First-principles data

formula & symmetry & system & method & calculated lowest direct bandgap [eV] & experiment \\
\hline
InScO$_3$ & R32 & (0001) in-plane biaxial strain of +2% & revPBE & 2.858 & - \\
Tl3SbS3 & R3m & +4.5% shear strain between [0001] and [1-100] & GW (G0W0@PBEsol) & 1.678 & - \\
ordered In$_{0.5}$Ga$_{0.5}$P & P3m1 & under uniaxial strain of -1.6% in the [0001] direction & PBE0@PBE & 2.037 & unstrained In0.5Ga0.5P (alloy, F-43m): band gap 1.9 eV (298 K, direct, random alloy (disordered Ga/In)) \\
ordered ZrS$_{1.25}$Se$_{0.75}$ & - & 2D sheet, isotropic in-plane strain of +1.6% & DFT (PBEsol) & 0.856 & - \\